Simulation summary

formula  case  theory  remark  EV-referenced ε(+4/0) of bixbyite In₂O₃ [eV]
oxygen vacancy complexed with nitrogen in the vicinity of the interface of amorphous Al₂O₃ with bixbyite-type In₂O₃(001)  site in bixbyite In₂O₃, depth 2.4 Å, origin at interface 1  DFT-HSE06  one site in one model; the defect moves or rebonds away from this site; includes a wider rearrangement of the stack; an unsure charge correction; this method missed its lab check  1.84